Computed values

| crystal | space group | system | method | cell volume per atom [A^3/atom] |
|---|---|---|---|---|
| tetragonal Ba3Hf2SnO9 | P4/mmm | pressurized to 4 GPa | r2SCAN meta-GGA | 14.0 |
| orthorhombic Ga2AlN3 | Imm2 | - | r2SCAN meta-GGA | 11.0 |